DFT results

## metathesis reaction Ga(C2H5)3 + SiCl(CH3)3 → Ga(C2H5)2Cl + Si(CH2CH3)(CH3)3 in the gas phase
transition-state theory with Eckart tunneling on PW6B95-D3(BJ)//ωB97X-D3(BJ) results
remark: not checked against measurements
log10 of the rate constant in cm³ molecule⁻¹ s⁻¹ (100 °C, high-pressure limit): -31.2
log10 of the rate constant in cm³ molecule⁻¹ s⁻¹ (200 °C, high-pressure limit): -28.0
log10 of the rate constant in cm³ molecule⁻¹ s⁻¹ (300 °C, high-pressure limit): -26.0
log10 of the rate constant in cm³ molecule⁻¹ s⁻¹ (400 °C, high-pressure limit): -24.5

## Co(PF3)4 + HCl abstraction channel of the gas-phase Cl + CoH(PF3)4 reaction
transition-state theory with Eckart tunneling on PW6B95-D3(BJ)//ωB97X-D3(BJ) (ωB97X-V for some structures) results
remark: not checked against measurements; in ωB97M-V at 300 °C it's limited by collisions, so only an upper bound; overstated, as the saddle lies below the reactants
log10 of the rate constant in cm³ molecule⁻¹ s⁻¹ (100 °C, high-pressure limit): -9.4
log10 of the rate constant in cm³ molecule⁻¹ s⁻¹ (200 °C, high-pressure limit): -9.4
log10 of the rate constant in cm³ molecule⁻¹ s⁻¹ (300 °C, high-pressure limit): -9.3
log10 of the rate constant in cm³ molecule⁻¹ s⁻¹ (400 °C, high-pressure limit): -9.3

## gas-phase ligand exchange Ni(acac)2 + Al(CH3)3 → Ni(acac)(CH3) + Al(acac)(CH3)2, acac: acetylacetonate
transition-state theory with Eckart tunneling on PW6B95-D3(BJ)//ωB97X-D3(BJ) results
remark: not checked against measurements; a ground state's spin is unsure; overstated, as the saddle lies below the reactants
log10 of the rate constant in cm³ molecule⁻¹ s⁻¹ (100 °C, high-pressure limit): -10.2
log10 of the rate constant in cm³ molecule⁻¹ s⁻¹ (200 °C, high-pressure limit): -11.5
log10 of the rate constant in cm³ molecule⁻¹ s⁻¹ (300 °C, high-pressure limit): -12.3
log10 of the rate constant in cm³ molecule⁻¹ s⁻¹ (400 °C, high-pressure limit): -12.9

## the gas-phase protolysis Mo(OH)2Cl3 + H2O → Mo(OH)3Cl2 + HCl
transition-state theory with Eckart tunneling on PW6B95-D3(BJ)//ωB97X-D3(BJ) results
remark: the same calculation in ωB97M-V missed its lab check on rates
log10 of the rate constant in cm³ molecule⁻¹ s⁻¹ (100 °C, high-pressure limit): -16.5
log10 of the rate constant in cm³ molecule⁻¹ s⁻¹ (200 °C, high-pressure limit): -16.0
log10 of the rate constant in cm³ molecule⁻¹ s⁻¹ (300 °C, high-pressure limit): -15.6
log10 of the rate constant in cm³ molecule⁻¹ s⁻¹ (400 °C, high-pressure limit): -15.3

## the gas-phase abstraction SiF4 + SiCl3 → SiF3 + SiCl3F
transition-state theory with Eckart tunneling on r²SCAN-D4//ωB97X-D3(BJ) results
log10 of the rate constant in cm³ molecule⁻¹ s⁻¹ (100 °C, high-pressure limit): -30.3
log10 of the rate constant in cm³ molecule⁻¹ s⁻¹ (200 °C, high-pressure limit): -26.8
log10 of the rate constant in cm³ molecule⁻¹ s⁻¹ (300 °C, high-pressure limit): -24.5
log10 of the rate constant in cm³ molecule⁻¹ s⁻¹ (400 °C, high-pressure limit): -22.9

## vapor-phase SiHCl insertion into a bond of SiH3N(CH3)2 producing CH3N(CH3)SiH2SiH2Cl
transition-state theory with Eckart tunneling on PW6B95-D3(BJ)//ωB97X-D3(BJ) results
remark: the same calculation in ωB97M-V missed its lab check on rates; overstated, as the saddle lies below the reactants; may be far slower at low pressure
log10 of the rate constant in cm³ molecule⁻¹ s⁻¹ (100 °C, high-pressure limit): -10.0
log10 of the rate constant in cm³ molecule⁻¹ s⁻¹ (200 °C, high-pressure limit): -11.0
log10 of the rate constant in cm³ molecule⁻¹ s⁻¹ (300 °C, high-pressure limit): -11.7
log10 of the rate constant in cm³ molecule⁻¹ s⁻¹ (400 °C, high-pressure limit): -12.1

## the gas-phase ligand exchange WCl6 + Al(N(CH3)2)3 → W(N(CH3)2)Cl5 + Al(N(CH3)2)2Cl
transition-state theory with Eckart tunneling on PW6B95-D3(BJ)//ωB97X-D3(BJ) (ωB97X-V for some structures) results
remark: not checked against measurements
log10 of the rate constant in cm³ molecule⁻¹ s⁻¹ (100 °C, high-pressure limit): -14.1
log10 of the rate constant in cm³ molecule⁻¹ s⁻¹ (200 °C, high-pressure limit): -14.3
log10 of the rate constant in cm³ molecule⁻¹ s⁻¹ (300 °C, high-pressure limit): -14.4
log10 of the rate constant in cm³ molecule⁻¹ s⁻¹ (400 °C, high-pressure limit): -14.5

## bimolecular oxidative-addition reaction between IrCl(CO)3(g) and CH3OH(g) producing IrH(CH3O)Cl(CO)3(g)
transition-state theory with Eckart tunneling on ωB97M-V//ωB97X-D3(BJ) results
remark: this method missed its lab check on rates; may be far slower at low pressure
log10 of the rate constant in cm³ molecule⁻¹ s⁻¹ (100 °C, high-pressure limit): -36.8
log10 of the rate constant in cm³ molecule⁻¹ s⁻¹ (200 °C, high-pressure limit): -32.1
log10 of the rate constant in cm³ molecule⁻¹ s⁻¹ (300 °C, high-pressure limit): -28.9
log10 of the rate constant in cm³ molecule⁻¹ s⁻¹ (400 °C, high-pressure limit): -26.6

## the gas-phase oxidative addition Pt(acac)2 + CH3OH → PtH(CH3O)(acac)2, acac: acetylacetonate
transition-state theory with Eckart tunneling on r²SCAN-D4//ωB97X-D3(BJ) results
remark: the same calculation in ωB97M-V missed its lab check on rates; may be far slower at low pressure
log10 of the rate constant in cm³ molecule⁻¹ s⁻¹ (100 °C, high-pressure limit): -36.3
log10 of the rate constant in cm³ molecule⁻¹ s⁻¹ (200 °C, high-pressure limit): -31.7
log10 of the rate constant in cm³ molecule⁻¹ s⁻¹ (300 °C, high-pressure limit): -28.5
log10 of the rate constant in cm³ molecule⁻¹ s⁻¹ (400 °C, high-pressure limit): -26.3

## gas-phase formation of IrH2F4 and HF from IrHF5 and H2 by protonolysis
transition-state theory with Eckart tunneling on PBE0-D3(BJ)//ωB97X-D3(BJ) results
remark: the same calculation in ωB97M-V missed its lab check on rates; one step's saddle wasn't found in DFT; needs a change of spin, so may be far slower; a far lower saddle may exist; a path in another spin may be far faster; strong spin-orbit coupling is left out
log10 of the rate constant in cm³ molecule⁻¹ s⁻¹ (100 °C, doublet path, high-pressure limit): -32.3
log10 of the rate constant in cm³ molecule⁻¹ s⁻¹ (200 °C, doublet path, high-pressure limit): -28.2
log10 of the rate constant in cm³ molecule⁻¹ s⁻¹ (300 °C, doublet path, high-pressure limit): -25.3
log10 of the rate constant in cm³ molecule⁻¹ s⁻¹ (400 °C, doublet path, high-pressure limit): -23.2

## the gas-phase ligand exchange Rh(Me-amd)(CO)2 + Si2H6 → RhH(CO)2 + CH3NC(CH3)N(CH3)SiH2SiH3, Me-amd: N,N'-dimethylacetamidinate
transition-state theory with Eckart tunneling on ωB97M-V//ωB97X-D3(BJ) results
remark: not checked against measurements
log10 of the rate constant in cm³ molecule⁻¹ s⁻¹ (100 °C, high-pressure limit): -21.1
log10 of the rate constant in cm³ molecule⁻¹ s⁻¹ (200 °C, high-pressure limit): -19.9
log10 of the rate constant in cm³ molecule⁻¹ s⁻¹ (300 °C, high-pressure limit): -19.0
log10 of the rate constant in cm³ molecule⁻¹ s⁻¹ (400 °C, high-pressure limit): -18.4

## gas-phase formation of SiCl(OH)3 and HCl from SiCl2(OH)2 and H2O by protonolysis
transition-state theory with Eckart tunneling on ωB97M-V//ωB97X-D3(BJ) results
remark: this method missed its lab check on rates; part of the path wasn't followed, so the barrier may be higher
log10 of the rate constant in cm³ molecule⁻¹ s⁻¹ (100 °C, high-pressure limit): -21.6
log10 of the rate constant in cm³ molecule⁻¹ s⁻¹ (200 °C, high-pressure limit): -20.1
log10 of the rate constant in cm³ molecule⁻¹ s⁻¹ (300 °C, high-pressure limit): -19.1
log10 of the rate constant in cm³ molecule⁻¹ s⁻¹ (400 °C, high-pressure limit): -18.4